Computed values

Q: What does r²SCAN give for HfTaMn2 [P4/mmm]?
A: The energy of formation is -0.06 eV/atom.

Task: estimate the AM05 result for Ta4Al3Si3 [P2/m] (superlattice period 1 + 1) (remark: doubtful: it includes the strain energy of another functional's geometry).
Answer: energy of formation -0.32 eV/atom

Task: estimate the HSE result for BaSrCaMg [P4mm] (1 + 1 superlattice).
Answer: energy of formation -0.02 eV/atom

Task: estimate the r²SCAN result for YInAl2 [P4/mmm] (remark: doubtful: it includes the strain energy of another functional's geometry).
Answer: energy of formation -0.43 eV/atom

Q: What does HSE give for HfFeIr2Co2AlGa [P-4m2] (superlattice period 1 + 1)?
A: The energy of formation is -0.79 eV/atom.

Task: estimate the GGA-PBEsol result for CsKBa2Sb2 [P-6m2] (superlattice period 2 + 2).
Answer: energy of formation -0.81 eV/atom

Q: What does LAK give for Ti2In [Cmcm] (remark: doubtful: it includes the strain energy of another functional's geometry)?
A: The energy of formation is -0.12 eV/atom.

Task: estimate the r²SCAN result for Cd2HfAlPd4 [P4/nmm] (superlattice period 2 + 2).
Answer: energy of formation -0.62 eV/atom